NH<sub>2</sub> adsorbed on the Ru(0001) surface with 1.9 preadsorbed Cp ligands per nm² (periodic surface cell of 1.59 square nanometres) was studied in r2SCAN+rVV10//rev-vdW-DF2 (remark: the same calculation in rev-vdW-DF2 missed its lab check on clean surfaces), where its formation energy relative to NH<sub>3</sub>(g) and H<sub>2</sub>(g) equals -0.71 eV.
Within HSE06, a Ti<sub>La</sub> center in hexagonal lanthana (remark: less sure for a partly filled d or f shell; r2SCAN misplaces the host's 4f levels; the host's gap may be too narrow; this method missed its lab check) is found to have a (0/+) donor level above the valence band of 4.07 eV and a (0/+) donor level below the conduction band of 1.20 eV.
a shorted capacitor of tetragonal (P4mm) PbTiO3 (001) between SrO-ended SrRuO3(001) electrodes (17 cation planes thick, ending in TiO2, cubic perovskite SrRuO3 strained to fit the film, abrupt single-domain model, with Hf in place of all the outermost cations at its top interface, at the top electrode) was studied in LDA on r2SCAN+rVV10 geometries (remark: the same calculation in r2SCAN+rVV10 missed its lab check; sensitive to spin; a band edge is near the Fermi level in r2SCAN+rVV10, so carriers may spill into the film; carriers spilled into the film in r2SCAN+rVV10, so barriers and fields reflect a pinned band edge, not the interface; includes any change in the interface's bonding), where its electron barrier change ΔΦ<sub>n</sub> upon polarization switching (away from the electrode minus toward it) equals 0.85 eV.
Cu on Al's site in Al (Fm-3m) was studied in r2SCAN (remark: the same calculation in PBEsol missed its lab check), where its relaxation volume ΔV<sub>rel</sub> equals -5.5 Å^3, its slope of the defect formation energy versus biaxial strain in the (111) plane (tensile positive) equals 37 meV/% and its slope of defect formation energy vs. axial tensile strain, uniaxial stress in the [100] direction equals 11 meV/%.
The reaction Si-O + CH3OH → Si-OCH3 + H-O of one molecule with one Si-O bond in SiO<sub>2</sub> with an amorphous structure (one scissile bond of 1.64 Å selected for a low-lying transition state, with 4 O around the target Si and 2 Si around the leaving O, whose other bond is at 128° to it) was studied in r2SCAN+rVV10 (remark: this method missed its lab check on reaction energies; a learned potential made the glass), where its net reaction energy E<sub>rxn</sub> (reference: molecule in vacuum and empty glass matrix, negative values favorable) equals -0.74 eV.
the Ir(CH<sub>3</sub>C(O)CC(CH<sub>3</sub>)O)(C<sub>2</sub>H<sub>4</sub>)<sub>2</sub>/Ir(111) adsorption system was studied in rev-vdW-DF2 (remark: some starts fell apart, so it may be short-lived), where its adsorbate net charge from Bader charge analysis equals -0.47 e, its work function change upon adsorption at one adsorbate per 1.61 nm² equals -1.08 eV and its largest harmonic frequency of the adsorbed species equals 3108 cm^-1.
SiI<sub>3</sub>N(CH<sub>3</sub>)<sub>2</sub> adsorbed on the (110) facet of Mo<sub>3</sub>Si with Si as the terminating layer was studied in optB88-vdW//rev-vdW-DF2 (remark: the same calculation in rev-vdW-DF2 missed its lab check; an adsorbate has partly split), where its adsorption energy (negative values indicate binding) equals -1.57 eV and its formation energy w.r.t. CH<sub>4</sub>(g), NH<sub>3</sub>(g), SiH<sub>4</sub>(g), HI(g) and H<sub>2</sub>(g) equals -2.33 eV.
The (111) coherent twin boundary in SiC (silicon carbide) (F-43m) (rotational twin, 2% biaxial compressive strain in-plane) was studied in LDA on r2SCAN geometries, where its −eΔφ across the fault, going toward the cation face (φ = electrostatic potential) equals 0.103 eV.
An In atom (bonded to 6 O at 2.09 to 2.27 Å) in non-crystalline In–Ga–Zn oxide with [In]:[Ga]:[Zn] = 1:1:2 (quenched sample no. 1, free of defects) was studied in r2SCAN (remark: such values missed their lab check, which had only other elements; a learned potential made the glass), where its nuclear quadrupole interaction constant C_Q(¹¹⁵In) equals 211 MHz and its quadrupolar asymmetry parameter η<sub>Q</sub> equals 0.32.
An O atom (bonded to 1 In, 1 Ga and 1 Zn at 1.81 to 2.11 Å) (the lower in coupling of 2 such) in non-crystalline In–Ga–Zn oxide with [In]:[Ga]:[Zn] = 1:3:2 (quenched sample no. 7, free of defects) was studied in r2SCAN (remark: such values missed their lab check; a learned potential made the glass), where its ¹⁷O quadrupolar coupling constant C_Q equals 5.30 MHz and its quadrupolar asymmetry parameter η<sub>Q</sub> equals 0.70.
Hf_Mo at the (110) stacking fault in MoSi<sub>2</sub> (molybdenum disilicide) (I4/mmm) (R = 1/4[1-11]) was studied in r2SCAN (remark: not checked against measurements), where its ΔE<sub>seg</sub> (site adjacent to the fault plane, nearest position, negative = segregation favored) equals -0.238 eV and its segregation energy at the lowest-energy site near the fault (negative = bound) equals -0.239 eV.
Within HSE06 on r2SCAN+rVV10 geometries, Ta/N co-doped o-HfO<sub>2</sub> (nonpolar Pbcn, Ta on 12.5% of cation sites, N on 6.25% of anion sites) (fully relaxed Hf<sub>28</sub>Ta<sub>4</sub>O<sub>60</sub>N<sub>4</sub> supercell, one special quasi-random structure) (remark: not checked against measurements) is found to have an energy above the polar orthorhombic phase (Pca2_1) of -14.1 meV per formula unit.
Within transition-state theory on optB88-vdW//r2SCAN+rVV10, the reaction HfI4 → HfI3* + I* at a full inhibitor layer of bis(dimethylamino)dimethylsilane (bound by SiMe2(NMe2)2 → SiC4H12N* + C2H6N*; 1.3 per nm²) on W(110) (clean surface) (1.48 nm² supercell, gas pressure 10 Pa) (remark: not checked against measurements; from a constrained structure, not a true saddle; the inhibitors move aside, over an unknown barrier; the rate leaves out the wait in a deeper state, so may be far too fast; the top may be a constrained point on the way into the layer; with estimated vibrations) is found to have a log10 of the site-normalized net reaction rate in s⁻¹ at 150 °C, with competing channels neglected of -11.8, a log10 of the site-normalized net reaction rate in s⁻¹ at 250 °C, with competing channels neglected of -9.7 and a log10 of the site-normalized net reaction rate in s⁻¹ at 350 °C, with competing channels neglected of -9.3.
The reaction MoCl5 → MoCl4* + Cl* at a full inhibitor layer of aniline (bound by aniline + OH* → C6H6N* + H2O; 4.2 per nm²) on OH-terminated amorphous HfO<sub>2</sub> (6.7 OH nm⁻²) (1.19 nm² supercell, gas pressure 10 Pa) was studied in transition-state theory on optB88-vdW//r2SCAN+rVV10 (remark: not checked against measurements; a surface atom is drawn up, over an unknown barrier; an unconfirmed saddle; one patch of a glass that a learned potential made; the adsorbed precursor is ionized, so this holds only at about one per cell; the product can fall back, so it assumes a further step that takes 1 s; with estimated vibrations), where its log10 of the site-normalized net reaction rate in s⁻¹ at 250 °C, with competing channels neglected equals -14.2, its log10 of the site-normalized net reaction rate in s⁻¹ at 400 °C, with competing channels neglected equals -14.1 and its log10 of the site-normalized net reaction rate in s⁻¹ at 550 °C, with competing channels neglected equals -14.1.
Within r2SCAN, S bound to the Ti vacancy in TiN (titanium nitride) (Fm-3m) (S in 2-fold N coordination) (remark: rough, from a coarse k-mesh) is found to have a relaxation volume ΔV<sub>rel</sub> of 8.8 Å^3.
F impurity replacing O at the 180° DW on (010) in the polar o-phase (Pca2_1) of HfO<sub>2</sub> (locally Pbca wall with tetragonal-mode reversal but no polar-layer shift, moving with O going through the metal plane, one q = +1 defect per 53 Å² of wall, located at (0.25, 0.25, 0.25) in the non-polar parent cell, 4-fold O site) was studied in LDA on r2SCAN+rVV10 geometries (remark: not checked against measurements; uncorrected for its images' field, which can attract the wall), where its energy barrier for the domain wall to step through the defect in the easier direction equals 0.930 eV, its ΔE‡ of the domain-wall step through the defect, harder direction equals 0.949 eV, its ΔE<sub>barrier</sub> for the DW to pass the defect, overall, easier direction equals 0.963 eV and its highest overall energy barrier for domain-wall motion past the defect in the harder direction equals 0.963 eV.
the first intermediate in the aqueous cleavage of the Si-N bond of SiF3-NHSiH3 (a cluster model of silicon nitride) by NH2OH (by its O) (3 further explicit waters, etchant at 1 mol/L, associative path; at this point: adduct) was studied in B3LYP-D4/C-PCM, where its internuclear distance of the scissile Si–N bond to the leaving group equals 1.697 Å, its Si–O distance to the incoming group equals 1.954 Å and its ∠(new ligand–central atom–leaving group) equals 87 deg.
the gas-phase dissociative electron attachment e⁻ + CrO2Cl → CrO2 + Cl⁻ was studied in ωB97M-V//ωB97X-D3(BJ) (remark: not checked against measurements; the double hybrid and the other functionals disagree), where its thermochemical onset at 0 K equals -0.12 eV.
Within ωB97M-V//ωB97X-D3(BJ), the gas-phase reaction HfCp2Cl2 + Si(OH)(CH3)(OSiH3)2 → Hf(OSi(CH3)(OSiH3)2)Cp2Cl + HCl (second reactant: a molecular model of a silanol beside a methyl; surface modeled: a low-k organosilicate) (remark: not checked against measurements) is found to have a molar reaction enthalpy Δ<sub>r</sub>H at T = 298 K of -4.6 kJ mol⁻¹, a Gibbs free energy of reaction at 100 °C and 1 bar of 20.0 kJ mol⁻¹, a Gibbs free energy of reaction at 200 °C and 1 bar of 27.1 kJ mol⁻¹, a Gibbs free energy of reaction at 300 °C and 1 bar of 34.3 kJ mol⁻¹ and a Gibbs free energy of reaction at 400 °C and 1 bar of 41.4 kJ mol⁻¹.
Within transition-state theory on rev-vdW-DF2//r2SCAN+rVV10, the reaction C3H8Cl2NSi* + H* → C3H9Cl2NSi at a full inhibitor layer of trichloro(propyl)silane (bound by Si(nPr)Cl3 + H* → SiC3H7Cl2* + HCl; 2.6 per nm²) on a-Si<sub>3</sub>N<sub>4</sub> surface bearing 4.3 NH<sub>2</sub> groups and 4.3 NH groups per nm² (1.16 nm² periodic slab model) (remark: r2SCAN+rVV10 missed its lab check on layers' densities and losses; its edge-sharing tetrahedra may be unusually reactive; one patch of a glass that a learned potential made; other bonds change too; the loss may only thin the layer; the slab has a lower form) is found to have a log10 of the site-normalized net reaction rate in s⁻¹ at 150 °C, with competing channels neglected of -17.2, a log10 of the site-normalized net reaction rate in s⁻¹ at 250 °C, with competing channels neglected of -11.4, a log10 of the site-normalized net reaction rate in s⁻¹ at 350 °C, with competing channels neglected of -7.4 and a log10 of the site-normalized net reaction rate in s⁻¹ at 450 °C, with competing channels neglected of -4.5.
An O atom (neighbours Zn at 1.89 Å (which has 4 O), In at 2.04 Å (5 O), In at 2.17 Å (5 O); 2.78 Å from the defect) at an O vacancy (charge +1; the missing O was bonded to 3 In and 2 Zn; nearest metals Zn at 1.8 Å, In at 2.2 Å, In at 2.4 Å, Zn at 2.5 Å and In at 2.7 Å) in amorphous In-Zn-O with In:Zn = 1:2 was studied in r2SCAN (remark: not checked against measurements; a learned potential made the glass; it may ionize in a larger cell; this form is never the stable one in HSE06), where its Fermi contact coupling A<sub>iso</sub> of ¹⁷O equals -25.6 MHz, its smallest-magnitude principal value of the ¹⁷O hyperfine tensor equals -18.7 MHz, its intermediate-magnitude principal value of the ¹⁷O hyperfine tensor equals -18.9 MHz and its ¹⁷O hyperfine tensor eigenvalue of greatest magnitude equals -39.1 MHz.
the gas-phase insertion Co(tmeda)Cl2 + SiCl2 → Co(SiCl3)(tmeda)Cl (tmeda: tetramethylethylenediamine) was studied in ωB97M-V//ωB97X-D3(BJ) (remark: this method missed its lab check on transition metals' reaction enthalpies), where its molar reaction enthalpy Δ<sub>r</sub>H at T = 298 K equals -125.5 kJ mol⁻¹, its Gibbs free energy of reaction at 100 °C and 1 bar equals -58.6 kJ mol⁻¹, its Gibbs free energy of reaction at 200 °C and 1 bar equals -39.7 kJ mol⁻¹, its Gibbs free energy of reaction at 300 °C and 1 bar equals -20.8 kJ mol⁻¹ and its Gibbs free energy of reaction at 400 °C and 1 bar equals -1.9 kJ mol⁻¹.
A Cd<sub>i</sub> center in Si (silicon) (charge +1, spin 1/2, about Td symmetry, nucleus: Si with 4 Si at 2.34 to 2.35 Å, 4.88 Å from the atom with the most spin, mean of 4 alike) was studied in PBEsol on HSE06 geometries (remark: this charge is never the stable one; probably depends on the cell's size), where its integrated spin magnetization in the atom's Voronoi volume equals 0.035 electrons.
gaseous SiMe2(OMe)2 (name: dimethoxydimethylsilane) was studied in ωB97X-D3(BJ), where its charge on the Si atom from Hirshfeld population analysis (HPA) equals 0.47 e, its charge per CH3 ligand (Hirshfeld) equals -0.08 e and its Hirshfeld charge summed over the atoms of a single methoxo ligand equals -0.16 e.